According to r2SCAN, Ni2SiSn (#59) has a net spin moment of 0.00 Bohr magnetons per atom.
At the PBEsol level, antiperovskite Cr3GaN (#221) shows a net spin moment of 0.00 Bohr magnetons per atom.
At the r2SCAN level, Gd2Pd2Pt5 (#12) shows a net spin moment of 1.57 Bohr magnetons per atom.
According to r2SCAN, CrNi4V (#47) has a net spin moment of 0.00 Bohr magnetons per atom.
At the r2SCAN level, H2KO4P (#122) shows a net spin moment of 0.00 Bohr magnetons per atom.
According to r2SCAN, Ba2Mn3Sb2O2 (I4/mmm) has a net spin moment of 0.00 Bohr magnetons per atom.
At the r2SCAN level, CeLu (#166) (remark: the magnetic order is undecided) shows a net spin moment of 0.00 Bohr magnetons per atom.
At the r2SCAN level, YPd2In (Fm-3m) shows a net spin moment of 0.00 Bohr magnetons per atom.